First-principles data

When a C atom (bonded to 3 H and Ga; one of 3 alike) of intact adsorbed GaMe3 on α-quartz SiO2(0001) with 9.7 geminal silanols per nm² (coverage 0.70 per nm²) is calculated with r2SCAN ΔSCF on r2SCAN+rVV10 geometries (remark: its lab check passed, but had no case like this), the C 1s binding energy (referenced to the vacuum level of the adsorbate-free surface, calibrated to one measured line) is 288.71 eV.